{"compound": "SnGe2O6", "space_group": "#136", "method": "r2SCAN", "compression modulus [GPa]": 234}
{"compound": "Mn5B6", "space_group": "#65", "system": "u: 5.0, double counting: fixed, bands: r2scan, kelvin: 600", "method": "r2SCAN+DMFT at 600 K with U = 5 eV and a fixed double counting", "proportion of states on the magnetic ions at the poorer edge of the DMFT band gap, defined as 0 if the gap is absent or set by a broad band [%]": 0.00}
{"compound": "MoGa2(131) slab", "space_group": "#63", "method": "r2SCAN+rVV10", "workfunction [eV]": 4.50}
{"compound": "tungsten hemicarbide (W2C)", "space_group": "#162", "method": "r2SCAN", "volume [A^3/atom]": 12.5}